Simulation summary

With r²SCAN, we obtain for MgSc2GaZrN5 in P3m1 a modulus of rigidity of 110 GPa and a Young modulus of 276 GPa.

Calculations on the nickel gallium arsenide Ni3Ga2As in Pnma with r²SCAN yield a modulus of rigidity of 56 GPa.

When Cu0.5Ni0.5 (alloy, Fm-3m) is measured, the Young's modulus is 200 GPa (film, homogeneous annealed foil, (111) texture, in-plane, microtensile test). Calculations on intermetallic NiCu in P-6m2 with r²SCAN yield a modulus of rigidity of 74 GPa and a Young modulus of 197 GPa.

Calculations on the manganese copper aluminum germanide Mn3CuAl2Ge2 in P-4m2 with r²SCAN yield a modulus of rigidity of 68 GPa and a Young modulus of 167 GPa.

Experiment gives Si2ON2 (Cmc21) a shear modulus of 100 GPa (ceramic, extrapolated to zero porosity, MgO additive, ultrasonic phase comparison) and a Young's modulus of 230 GPa (ceramic, extrapolated to zero porosity, MgO additive, ultrasonic phase comparison). Calculations on Si2ON2 in Cmc21 with r²SCAN yield a modulus of rigidity of 102 GPa and a Young modulus of 244 GPa.

With r²SCAN, we obtain for the manganese cobalt iridium silicide MnCoIrSi in C2 a modulus of rigidity of 76 GPa and a Young modulus of 202 GPa.

With r²SCAN, we obtain for LiZn2ScS4 in P-3m1 a modulus of rigidity of 31 GPa and a Young modulus of 80 GPa.

Calculations on intermetallic TiPdAu3 in Cm with r²SCAN yield a modulus of rigidity of 57 GPa and a Young modulus of 155 GPa.

Calculations on Ni2Fe10O15(SeO3)2 in R32 with r²SCAN+U+rVV10 yield a modulus of rigidity of 52 GPa and a Young modulus of 131 GPa.

Calculations on La2FeGa6 in Fm-3m with r²SCAN yield a modulus of rigidity of 42 GPa and a Young modulus of 105 GPa.

With r²SCAN, we obtain for Th2SbN in P4/nmm a modulus of rigidity of 36 GPa and a Young modulus of 97 GPa.

Calculations on the cesium copper titanium fluoride Cs2Cu3TiF12 in R-3m with r²SCAN+U yield a modulus of rigidity of 21 GPa and a Young modulus of 53 GPa.

Calculations on the lanthanum scandium cobalt carbide LaScCo2C2 in P-4m2 with PBEsol yield a modulus of rigidity of 50 GPa and a Young modulus of 135 GPa.

Calculations on La2Dy2Mg2InAl in P-4m2 with r²SCAN yield a modulus of rigidity of 29.4 GPa and a Young modulus of 73.6 GPa.

With r²SCAN+rVV10, we obtain for intermetallic BaInBi in P3m1 a modulus of rigidity of 16 GPa and a Young modulus of 41 GPa.

Calculations on the copper indium chromium sulfide CuInCr4S8 in F-43m with r²SCAN yield a modulus of rigidity of 41 GPa and a Young modulus of 107 GPa.

With r²SCAN+U, we obtain for Li2Mg2Ni2IrO8 in Cmm2 a modulus of rigidity of 74 GPa and a Young modulus of 186 GPa.

With r²SCAN, we obtain for Mg3SbP in R3c a modulus of rigidity of 28 GPa and a Young modulus of 70 GPa.

With r²SCAN, we obtain for Ni3Pd2Cu3 in R-3m a modulus of rigidity of 70 GPa and a Young modulus of 187 GPa.

With r²SCAN+rVV10, we obtain for the potassium iron selenide KFeSe2 in C2/c a modulus of rigidity of 11 GPa and a Young modulus of 29 GPa.

With r²SCAN, we obtain for the zinc tantalum oxide Zn3Ta2O8 in C2/c a modulus of rigidity of 46 GPa and a Young modulus of 123 GPa.

Calculations on the calcium chromium antimonide CaCrSb in P4/nmm with r²SCAN+rVV10 yield a modulus of rigidity of 34 GPa and a Young modulus of 84 GPa.

With r²SCAN, we obtain for MnB3 in C2/m a modulus of rigidity of 218 GPa and a Young modulus of 510 GPa.

In the lab, U3Si (D0c type, I4/mcm) shows a Young's modulus of 153.96 GPa. Calculations on the uranium silicide U3Si in I4/mmm with PBEsol yield a modulus of rigidity of 77 GPa and a Young modulus of 198 GPa.

Calculations on Ni2Pd2Pt in R-3m with r²SCAN yield a modulus of rigidity of 83 GPa and a Young modulus of 218 GPa.

Calculations on intermetallic Mn3Co2 in R-3m with r²SCAN yield a modulus of rigidity of 80 GPa and a Young modulus of 196 GPa.

With r²SCAN, we obtain for orthorhombic MnP in Pnma a modulus of rigidity of 115 GPa and a Young modulus of 253 GPa.

Calculations on YCuTeS in P3m1 with r²SCAN+rVV10 yield a modulus of rigidity of 26 GPa and a Young modulus of 70 GPa.

With r²SCAN, we obtain for NiPd6Hg5 in P4/nmm a modulus of rigidity of 38 GPa and a Young modulus of 105 GPa.

With r²SCAN, we obtain for Cs2MgGe4 in F-43m a modulus of rigidity of 16 GPa and a Young modulus of 41 GPa.

Calculations on Ru2Ge in Pnma with r²SCAN yield a modulus of rigidity of 99 GPa and a Young modulus of 263 GPa.

Calculations on CrMoN2 in R3m with r²SCAN yield a modulus of rigidity of 161.8 GPa and a Young modulus of 408 GPa.